First-principles data

trigonal Zr2PdAuGa2 (P3m1), ordered, space group P3m1, 25% unlike pairs; MS-PBEl (remark: doubtful: it includes the strain energy of another functional's geometry); total energy with respect to the P-3m1 configuration with 25% unlike-atom pairs: -2.764 meV/atom